Simulation summary

Ba3Si2GeO9 (R-3m, No. 166) / AM05 (remark: doubtful: it includes the strain energy of another functional's geometry) / energy of mixing from BaSiO3 and BaGeO3 in the R-3m structure 34.14 meV/atom